First-principles data

With r2SCAN on HSE06 geometries, we obtain for O on N's site next to Si on B's site in h-BN (P63/mmc) (at the measured lattice, charge +1, spin 1/2, about Cs symmetry, nucleus: B with 2 N at 1.40 to 1.43 Å and 1 O at 1.47 Å, 2.68 Å from the atom with the most spin, mean of 2 alike) (remark: in a test radical the isotropic part was over 25% off the all-electron value) an isotropic hyperfine parameter a for ¹¹B of -1.18 MHz and a dipolar hyperfine coupling T of ¹¹B (A∥ = a_iso + 2T) of 0.81 MHz.